crystal  symmetry  method  remark  formation energy [eV per atom]
Mg-Zr-Pd-Zn compound MgZrPdZn  #216  PBEsol  -  -0.50
Pd-Al compound Pd$_{2}$Al  #12  HSE06  -  -0.95
Ta-Ag compound TaAg$_{3}$  #129  LDA  doubtful: it includes the strain energy of another functional's geometry  0.08
Mo-W compound Mo$_{5}$W$_{4}$  #164  PET-OMat-S (machine-learned potential)  -  -0.01